Simulation summary

Na4(N3)I3 (R-3m) by PBE -> ρ_calc 3.16 g/cm^3, energy relative to competing phases 29 meV atom⁻¹, crystal binding energy relative to isolated atoms 3.18 eV per atom
Pb3C12ClF5 (P1, triclinic) by r2SCAN+rVV10 -> ρ_calc 5.25 g/cm^3, energy relative to competing phases 40 meV atom⁻¹, crystal binding energy relative to isolated atoms 6.13 eV per atom
AgScS2 (P3m1, trigonal) by r2SCAN -> ρ_calc 4.21 g/cm^3, energy relative to competing phases 23 meV atom⁻¹, crystal binding energy relative to isolated atoms 4.61 eV per atom
Rb5Ca2Y5Se12 (Pm, monoclinic) by r2SCAN+rVV10 -> ρ_calc 4.44 g/cm^3, energy relative to competing phases 28 meV atom⁻¹, crystal binding energy relative to isolated atoms 4.68 eV per atom, DOS at the Fermi level 0.00 per eV per atom
BiTeI (C2/m, monoclinic) by r2SCAN+rVV10 -> ρ_calc 6.87 g/cm^3, energy relative to competing phases 32 meV atom⁻¹, crystal binding energy relative to isolated atoms 2.55 eV per atom; vs expt.: BiTeI (P3m1): density 6.91 g/cm³
LiBH4 (F-43m, cubic) by PBE -> ρ_calc 0.72 g/cm^3, energy relative to competing phases 61 meV atom⁻¹, crystal binding energy relative to isolated atoms 3.10 eV per atom; vs expt.: LiBH4 (phase not stated): density 0.66 g/cm³ (298 K, orthorhombic)
inverse spinel MgIn2S4 (Imma, orthorhombic) by r2SCAN+rVV10 -> ρ_calc 4.12 g/cm^3, energy relative to competing phases -15 meV atom⁻¹, crystal binding energy relative to isolated atoms 3.83 eV per atom; vs expt.: MgIn2S4 (spinel, Fd-3m): density 4.132 g/cm³ (X-ray density)
K2BaSnTe4 (I-42m) by r2SCAN -> ρ_calc 4.59 g/cm^3, energy relative to competing phases 5 meV atom⁻¹, crystal binding energy relative to isolated atoms 3.17 eV per atom; vs expt.: K2BaSnTe4 (cubic): density 4.745 g/cm³ (single crystal, calculated from X-ray cell)
RaGeF4 (Aem2) by r2SCAN+rVV10 -> ρ_calc 6.08 g/cm^3, energy relative to competing phases 39 meV atom⁻¹, crystal binding energy relative to isolated atoms 4.80 eV per atom
Cu2ZnO3 (F222, orthorhombic) by r2SCAN+rVV10 -> ρ_calc 6.05 g/cm^3, energy relative to competing phases 38 meV atom⁻¹, crystal binding energy relative to isolated atoms 4.13 eV per atom
FeZrCl6 (P-31c, trigonal) by r2SCAN+rVV10 -> ρ_calc 3.04 g/cm^3, energy relative to competing phases -9 meV atom⁻¹, crystal binding energy relative to isolated atoms 4.14 eV per atom
BaRu2Sb2 (I4/mmm, tetragonal) by PBE -> ρ_calc 7.81 g/cm^3, energy relative to competing phases 52 meV atom⁻¹, crystal binding energy relative to isolated atoms 4.58 eV per atom, DOS at the Fermi level 0.36 per eV per atom
Mn3O(CN2)2 (P-3m1, trigonal) by r2SCAN -> ρ_calc 3.90 g/cm^3, energy relative to competing phases 27 meV atom⁻¹, crystal binding energy relative to isolated atoms 5.30 eV per atom
Ca2PdSb (Cmcm, orthorhombic), without spin polarization by r2SCAN+rVV10 -> ρ_calc 4.29 g/cm^3, crystal binding energy relative to isolated atoms 3.66 eV per atom, DOS at the Fermi level 0.394 per eV per atom
Zr2Ti3ZnSb3 (P63/mcm, hexagonal) by PBE -> ρ_calc 7.21 g/cm^3, energy relative to competing phases 51 meV atom⁻¹, crystal binding energy relative to isolated atoms 4.71 eV per atom, DOS at the Fermi level 0.63 per eV per atom
LiSmOSe (P4/nmm, tetragonal) by PBE -> ρ_calc 5.82 g/cm^3, energy relative to competing phases 7 meV atom⁻¹
Zr2Mo2I5Cl9 (P1, triclinic) by r2SCAN+U -> ρ_calc 3.17 g/cm^3
NaLiBe2N2 (P-1) by r2SCAN+rVV10 -> ρ_calc 2.19 g/cm^3, energy relative to competing phases 14 meV atom⁻¹, crystal binding energy relative to isolated atoms 4.24 eV per atom
Fe2NiPt (I-4m2, tetragonal) by PBE -> ρ_calc 11.88 g/cm^3, energy relative to competing phases 26 meV atom⁻¹, crystal binding energy relative to isolated atoms 5.15 eV per atom, DOS at the Fermi level 0.86 per eV per atom
YCr(BO3)2 (R-3, rhombohedral) by r2SCAN+U -> ρ_calc 4.21 g/cm^3, energy relative to competing phases 14 meV atom⁻¹
spinel CuCo2O4 by PBE -> ρ_calc 6.09 g/cm^3, crystal binding energy relative to isolated atoms 4.68 eV per atom, DOS at the Fermi level 0.78 per eV per atom
B2O3 (Pbcn) by r2SCAN -> ρ_calc 3.09 g/cm^3, energy relative to competing phases 23 meV atom⁻¹, crystal binding energy relative to isolated atoms 6.70 eV per atom; vs expt.: B2O3 (amorphous, vitreous): density 1.81 g/cm³; B2O3 (phase not stated): cohesive energy 754.43 kcal/mol, or 6.5431 eV per atom (single crystal, atomization enthalpy at 298.15 K)
Rb2CdO2 (Pbcn, orthorhombic) by PBE -> ρ_calc 4.72 g/cm^3, energy relative to competing phases -34 meV atom⁻¹, crystal binding energy relative to isolated atoms 2.79 eV per atom
Li2GeTeO6 (R3, rhombohedral) by PBE -> ρ_calc 4.71 g/cm^3, energy relative to competing phases -21 meV atom⁻¹, crystal binding energy relative to isolated atoms 4.38 eV per atom
Rb2LiEuCl6 (Fm-3m) by r2SCAN -> ρ_calc 3.17 g/cm^3, crystal binding energy relative to isolated atoms 3.56 eV per atom
A15 V3Ir by r2SCAN -> ρ_calc 10.65 g/cm^3, energy relative to competing phases -146 meV atom⁻¹, crystal binding energy relative to isolated atoms 5.85 eV per atom, DOS at the Fermi level 0.45 per eV per atom
Ba2Ni3Pd12Ag2 (R-3m, rhombohedral) by r2SCAN -> ρ_calc 9.90 g/cm^3, energy relative to competing phases 34 meV atom⁻¹, crystal binding energy relative to isolated atoms 4.05 eV per atom, DOS at the Fermi level 0.69 per eV per atom
PaIrSe4 (P2/m, monoclinic) by r2SCAN -> ρ_calc 7.92 g/cm^3, energy relative to competing phases -15 meV atom⁻¹, crystal binding energy relative to isolated atoms 4.98 eV per atom
LiCaSb (P63mc, hexagonal) by r2SCAN -> ρ_calc 3.78 g/cm^3, energy relative to competing phases 28 meV atom⁻¹, crystal binding energy relative to isolated atoms 3.15 eV per atom
Li2GeAs2 (Ibam, orthorhombic) by r2SCAN -> ρ_calc 3.73 g/cm^3, crystal binding energy relative to isolated atoms 2.98 eV per atom
Mn4NBr5 (P-3m1, trigonal) by r2SCAN+U+rVV10 -> ρ_calc 4.51 g/cm^3, energy relative to competing phases 56 meV atom⁻¹
Pt2IBr7 (P1, triclinic) by HSE06+D3 -> ρ_calc 6.82 g/cm^3, energy relative to competing phases 143 meV atom⁻¹